aqueous cleavage of the Si-O bond of Si(CH3)3-OSi(OH)3 (a cluster model of a silylated oxide or low-k film) by acid hydrolysis with H3O⁺, 1 M etchant, +3 explicit H2O, direct reaction, no adduct formed by PBE0-D3(BJ)/SMD//B3LYP-D4 (remark: this method missed its lab check; probably too high, as the hydronium must stay beside the bond) -> Gibbs energy barrier at 25 °C (largest rise from the reactants or any minimum reached first) 99.1 kJ/mol, log10 of the Eyring rate per bond in s⁻¹ (25 °C, 1 mol/L of etchant) -4.6